Computed values

SrCaNi4Sn2 (space group P-6m2), In substituting for Sn, 1 in 8 / r2SCAN meta-GGA / a 4.340 Å / length of lattice vector c 10.13 Å / average distance from the dopant site to its 6 nearest neighbors 2.537 Å / relative change in mean atomic volume 0.179 %
Hf₆CN₅ (space group #148), point defect As_N (site 1 of 3), 1 in 20 / HSE06 hybrid DFT (remark: doubtful: it includes the strain energy of another functional's geometry) / energy of substitution 4.56 eV
ReCr2O6 (space group P42/mnm), (101) surface, 8.0 Å film / HISS / theoretical energy band gap 2.49 eV
CaIrPtSi2 (space group P4/nmm), (100) surface, 8.2 Å film / r2SCAN meta-GGA / surface formation energy 1.58 J/m²